Calculated properties

We ran r2SCAN meta-GGA on the Ag_Ti defect (site 2 of 3) in monoclinic MgNi6Ti5 (space group #12) (1 in 10) and found that its a-axis length is 7.339 Å, its unit-cell edge length b is 12.66 Å, its unit-cell edge length c is 4.234 Å, its average distance from the dopant site to its 8 nearest neighbors is 2.798 Å and its ΔV_atom/V_atom is -0.845 %. We ran DFT-LDA on a neutral Ge interstitial in GeSi4C2 (space group Cm) (42-atom cell, from the pure elements) (remark: doubtful: it includes the strain energy of another functional's geometry) and found that its E_form is 2.00 eV.